formula	space group	case	method	remark	isotropic aggregate VS [km/s]	Debye characteristic temperature from elastic data [K]
BaGeO6Os	P-31c, No. 163	-	MACE-MPA-0 (machine-learned potential)	-	2.360	317.9
CoP2U	I4/mmm, No. 139	-	PBEsol	-	2.782	373.9
Cu3Ta	Pmmn, No. 59	-	PBEsol	-	2.368	337.7
BeCu2PbSe4	Aem2	-	MACE-MPA-0 (machine-learned potential)	-	1.703	200.8
GdNSc2Zn	P4/mmm, No. 123	-	HSE06	-	3.378	418.2
EuGaNi2	P63/mmc, No. 194	-	HSE06	-	1.870	234.4
Ag2ZnSiS2Te2	Pm	-	PET-MAD-S 1.6 (machine-learned potential)	-	1.840	210.5
As2CoRh	Pmn21, No. 31	-	r2SCAN	-	2.828	386.5
CuNi2Sn	P4/mmm, No. 123	on the lattice of Pd2CuSn	PBEsol	-	2.065	277.4
B2NP	I-42d, No. 122	-	GFN1-xTB (tight binding)	-	8.025	1280
CoCr4IrSi2	P-4m2, No. 115	-	PBEsol	doubtful	2.876	425.6
CoPtCu3Al3	P4mm	on the lattice of CoPtNi3Al3	r2SCAN	-	2.912	426.7
LaRuSi2V	I-4m2, No. 119	-	r2SCAN	-	2.851	361.4
Mg2N3Ta	C2/c, No. 15	-	PBEsol	-	3.449	498.0
CrMo6Ta	C2/m, No. 12	C2/m order	MACE-MPA-0 (machine-learned potential)	-	3.104	415.5
Ba2CaOP2Sr	Cmcm, No. 63	-	SevenNet-0 (machine-learned potential)	-	2.312	255.3
HfZrO2Se2	Pmm2	-	PBEsol	-	2.879	353.9
ordered Al0.5In0.5N	P3m1, No. 156	-	r2SCAN	-	3.875	548.3
GaNbO4	Pnc2	-	r2SCAN	-	3.605	546.8
Al5As3InP3	P3m1, No. 156	-	PBEsol	-	3.354	394.4
radium oxide (RaO)	P63/mmc, No. 194	-	r2SCAN	-	1.724	203.1
BrNiO3Sr2	P4/nmm, No. 129	on the lattice of Sr2NiO3Cl	r2SCAN	-	3.011	401.6
Al4BGaP6	P3m1, No. 156	-	r2SCAN	-	4.513	559.2
Al4GdIn2Y	P4/mmm, No. 123	-	HSE06	-	3.042	362.0